Calculated properties

| formula | symmetry | functional | remark | net spin moment [μ_B/atom] | lab value |
|---|---|---|---|---|---|
| LaPd3Si | Imma | r2SCAN | - | 0.00 | - |
| Li13Nb16O32 | P-3m1 | r2SCAN | - | 0.00 | - |
| LiSr2SbTe | P6_3/mmc | r2SCAN+rVV10 | - | 0.00 | - |
| KBa7In4Nb4O24 | P-43m | r2SCAN | - | 0.00 | - |
| CuCo4Pd2Te12 | C2 | r2SCAN+rVV10 | - | 0.00 | - |
| Ni17B8 | Fm-3m | revTPSS | - | 0.00 | - |
| Cs4MgCl6 | R-3c | r2SCAN+rVV10 | - | 0.00 | - |
| CsTi6C4O4 | P2_1/m | r2SCAN | - | 0.00 | - |
| SnMoAs22Te12Se24 | P1 | r2SCAN+rVV10 | the magnetic order is undecided | 0.03 | - |
| MgSe | Cmcm | r2SCAN+rVV10 | - | 0.00 | - |
| KPtCu | Imma | r2SCAN+rVV10 | - | 0.00 | - |
| Bi31RuO48 | R3 | r2SCAN | the magnetic order is undecided | 0.01 | - |
| Cu2Si | I4/mmm | r2SCAN | - | 0.00 | - |
| Li6CuAl2 | R-3m | r2SCAN | - | 0.00 | - |
| In23MoAs8Te24 | Cm | r2SCAN+rVV10 | the magnetic order is undecided | 0.00 | - |
| FeCo3Pt2 | Cmmm | r2SCAN | - | 1.62 | - |
| BiInSn2O8 | Immm | r2SCAN | - | 0.00 | - |
| CoPd | Cmcm | r2SCAN | - | 1.20 | CoPd (phase not stated): saturation moment per atom 1.16 μB |
| PbCdS2 | Fd-3m | r2SCAN+rVV10 | - | 0.00 | - |
| Dy2NiGe6 | Cmce | r2SCAN | 4f moments left out | 0.00 | - |
| YZrAl | I4/mmm | r2SCAN | - | 0.19 | - |
| LiTb4Ni | P4/mcc | r2SCAN | 4f moments left out; the magnetic order is undecided | 0.16 | - |
| Na2ZrAl5Si2 | I4/mmm | r2SCAN+rVV10 | - | 0.00 | - |
| Mo3HSF23 | P42mc | optB86b-vdW | - | 0.00 | - |
| Tl2TiO3 | P21 | r2SCAN | - | 0.00 | - |
| Fe6GeSi | P-6m2 | r2SCAN | - | 1.85 | - |
| K4Nb6O13 | I4/mmm | r2SCAN | - | 0.00 | - |
| CaVSi2O6 | C2/c | r2SCAN+U | - | 0.00 | - |
| Mg7Cd8Zn16SnTe32 | P1 | HSEsol | - | 0.00 | - |
| Sr8Bi12O25 | Pmm2 | r2SCANh | - | 0.00 | - |
| Li7Ta11N16 | P2/m | r2SCAN | - | 0.00 | - |
| (As4S5)(S8)3 | P1 | r2SCAN+rVV10 | - | 0.00 | - |